H-terminated Si0.5Ge0.5(100)-(2×1) (one H per dimer atom), recoil ejection of H from the surface, H atom 0.08 Å below the topmost atom, with 1 H-Si bond to the surface, 3.707 eV recoil along the outward surface normal, 1.22 nm² cell, 0 K, single trajectory / r2SCAN molecular dynamics / local moment μ_H (within atomic spheres, t = 2.13 fs): 0.00 μB / local moment μ_H (within atomic spheres, t = 4.91 fs): 0.00 μB / local moment μ_H (within atomic spheres, t = 9.06 fs): 0.32 μB / local moment μ_H (within atomic spheres, t = 14.97 fs): 0.36 μB